{"formula": "ZB gallium(III) arsenide", "case": "oxygen–hydrogen defect pair (O_As–H_i), charge +2, atom: As with 4 Ga at 2.40 to 2.51 Å, 3.0 Å from the defect", "xc": "PBEsol ΔSCF on r²SCAN geometries", "remark": "such values missed their lab check; one k-point can split like atoms by about 0.3 eV", "As 3d binding energy shift with respect to the pristine bulk [eV]": 0.58}
{"formula": "Zr(NMe2)4 adsorbed on W(110), with half a layer of O in threefold hollows (2×1)", "case": "coverage 0.88 per nm², intact", "xc": "vdW-DF2", "remark": "partly dissociated, with a bond stretched by over 18%", "min. d(Zr–O), adsorbate Zr to surface O [Å]": 2.29}
{"formula": "nickel disilicide", "case": "(113) facet, fluorite structure, unreconstructed, terrace ending in a whole Si-Ni-Si layer, vicinal to (111), lowest-energy edge termination in PBEsol at midway chemical potentials, whose least coordinated atom is Si with 5 neighbours, stoichiometric", "xc": "RPBE on rescaled PBEsol geometries", "remark": "not checked against measurements", "E_vac − EF [eV]": 4.8}
{"formula": "gaseous SiMe3(dmp)", "case": "name: (3-dimethylaminopropyl)trimethylsilane", "xc": "PBE0-D3(BJ)//ωB97X-D3(BJ)", "remark": "not checked against measurements", "VIE [eV]": 8.00, "adiabatic ionisation potential (AIP) for forming the rearranged cation [eV]": 7.18}
{"formula": "titanium incorporated at one Al lattice site 1.1 Å beneath the Al3Ti(110) surface (Al-terminated)", "xc": "rev-vdW-DF2", "vertical position of Ti above the clean surface's outermost atoms [Å]": -1.32, "Ti offset from the lattice site [Å]": 0.22, "distance of the titanium atom from the nearest neighboring titanium atom [Å]": 2.75, "Ti–Al nearest-neighbour distance [Å]": 2.81, "Bader charge of the titanium atom [e]": 0.65, "maximum host-atom displacement [Å]": 0.11}
{"formula": "two-atom system of uncharged Au and Hg in free space", "case": "lowest electronic state found, head-on collision, by centre-of-mass energy", "xc": "scalar-relativistic Hartree-Fock", "remark": "not checked against measurements", "distance of closest approach at 1000 eV [Å]": 0.799, "distance of closest approach at 3000 eV [Å]": 0.600}
{"formula": "gas-phase dissociation InMe(hfac) → InMe + hfac", "case": "hfac: hexafluoroacetylacetonato", "xc": "r²SCAN-D4//ωB97X-D3(BJ)", "remark": "not checked against measurements", "D_0 [eV]": 2.91}
{"formula": "Mg2Rh5GeB2", "sg": "P4/mbm", "case": "r2SCAN structure", "xc": "HSE", "(ρ₀λ)_a, constant mean free path [×10⁻¹⁶ Ω m²]": 37.5, "product of bulk resistivity and electron mean free path for current along c, with constant mean free path [×10⁻¹⁶ Ω m²]": 20.6, "ratio λ/⟨σ⟩ of mean free path to direction-averaged conductivity (constant λ) [×10⁻¹⁶ Ω m²]": 29.5}